DFT results

Task: estimate the r²SCAN result for Si4C3Sn (space group Cm).
Answer: theoretical bandgap energy 0.00 eV

Task: estimate the PW91 result for an orthorhombic palladium monosilicide(010) slab (6.8-Å-thick slab) (remark: doubtful: it includes the strain energy of another functional's geometry).
Answer: E_surf 1.33 J/m2

Q: What does AM05 give for ZrNF (space group F-43m)?
A: The V/N is 11.5 Å3/atom.

Q: What does r2SCAN+D3(BJ) give for a sheet of La2GeBr2 (space group R-3m) (3 layers)?
A: The valence band maximum below the vacuum level is 4.88 eV.